Computed values

| Crystal | Symmetry | Theory | Result |
|---|---|---|---|
| ScMgRh2Ga2 | P-3m1 | r2SCAN | shortest Rh–Ga bond length 2.53 Å; shortest Mg–Rh bond length 2.72 Å; shortest Sc–Ga bond length 2.86 Å |
| UCa2K3Te6 | C2/m, monoclinic | r2SCAN+rVV10 | shortest U–Te bond length 3.01 Å; shortest Ca–Te bond length 3.18 Å; shortest K–Te bond length 3.45 Å |
| Y5Rh2 | C2/c | r2SCAN | shortest Y–Rh bond length 2.74 Å |
| Sn3Pd2 | P6_3/mmc, hexagonal | r2SCAN | shortest Pd–Sn bond length 2.70 Å |
| Ga4Sc2La | Immm, orthorhombic | r2SCAN | first-neighbor distance r(Ga–Ga) 2.50 Å; shortest Sc–Ga bond length 2.82 Å; shortest La–Ga bond length 3.21 Å |
| PdNi6W | P4/mmm, tetragonal | r2SCAN | first-neighbor distance r(Ni–Ni) 2.50 Å; shortest W–Ni bond length 2.50 Å; shortest Ni–Pd bond length 2.54 Å |
| C3H3KN10O2 | P-1, triclinic | r2SCAN+rVV10 | shortest O–H bond length 0.98 Å; shortest N–H bond length 1.02 Å; first-neighbor distance r(N–N) 1.13 Å; shortest O–N bond length 1.29 Å; shortest C–N bond length 1.33 Å; shortest K–O bond length 2.80 Å |
| Li3Rh2US6 | C2/m | r2SCAN | shortest Rh–S bond length 2.43 Å; shortest Li–S bond length 2.47 Å; shortest U–S bond length 2.69 Å |
| MgZnMnF6 | P-31c | r2SCAN+U | shortest Mg–F bond length 1.98 Å; shortest Zn–F bond length 2.03 Å; shortest Mn–F bond length 2.15 Å |
| NpUBa2S6 | P2_1/c, monoclinic | r2SCAN+rVV10 | shortest U–S bond length 2.61 Å; shortest Np–S bond length 2.73 Å; shortest Ba–S bond length 3.14 Å |
| C5H15NO6P2 | P-1, triclinic | r2SCAN+rVV10 | shortest H–O bond length 1.01 Å; shortest H–N bond length 1.05 Å; shortest C–H bond length 1.09 Å; shortest P–O bond length 1.49 Å |
| ZnCaPF | P4/nmm, tetragonal | r2SCAN | shortest Ca–F bond length 2.34 Å; shortest Zn–P bond length 2.46 Å |
| Ba6Sb2PN | P21/c | r2SCAN+rVV10 | shortest Ba–N bond length 2.78 Å; shortest Ba–P bond length 3.11 Å; shortest Ba–Sb bond length 3.49 Å |
| WSr2Rb2O6 | C2/m, monoclinic | r2SCAN | shortest W–O bond length 1.95 Å; shortest Sr–O bond length 2.47 Å; shortest Rb–O bond length 2.81 Å |
| La3YIr2 | C2/m | r2SCAN | shortest Y–Ir bond length 2.80 Å; shortest La–Ir bond length 2.84 Å |
| RbGeI3 | Pm-3m | r2SCAN+rVV10 | shortest Ge–I bond length 2.92 Å; shortest Rb–I bond length 4.13 Å |
| CaAuSn | Imm2 | r2SCAN | shortest Au–Sn bond length 2.76 Å; shortest Ca–Au bond length 3.21 Å; shortest Ca–Sn bond length 3.25 Å |
| Co3TeO8 | P2/c, monoclinic | r2SCAN+U+rVV10 | shortest Co–O bond length 1.84 Å; shortest Te–O bond length 1.93 Å |
| CuAg6Cl8 | P-1, triclinic | r2SCAN+U+rVV10 | shortest Cu–Cl bond length 2.28 Å; shortest Ag–Cl bond length 2.56 Å |
| Pa2CeNa3Te6 | C2/m, monoclinic | r2SCAN+rVV10 | shortest Pa–Te bond length 3.14 Å; shortest Na–Te bond length 3.17 Å; shortest Ce–Te bond length 3.20 Å |
| IrNi2Ta | Cmcm, orthorhombic | r2SCAN | shortest Ni–Ir bond length 2.56 Å; shortest Ta–Ni bond length 2.61 Å |
| Ti4NiRh3 | P4/mmm | r2SCAN | shortest Ti–Ni bond length 2.59 Å; shortest Ti–Rh bond length 2.66 Å |
| Cr(Se2O5)(HSeO3) | Pnma | r2SCAN+U | shortest H–O bond length 0.97 Å; shortest Se–O bond length 1.67 Å; shortest Cr–O bond length 1.98 Å |
| Ce2AlVO6 | P21/c | r2SCAN+U | shortest Al–O bond length 1.88 Å; shortest V–O bond length 1.98 Å; shortest Ce–O bond length 2.40 Å |